Simulation summary

## orthorhombic V2Cr2Al5 (Immm)
vdW-DF2 results
density of states within about 0.4 eV of the Fermi level: 0.958 states/eV per atom
spin polarisation near the Fermi level: 3.24 %
largest spin moment on one atom: 1.142 μB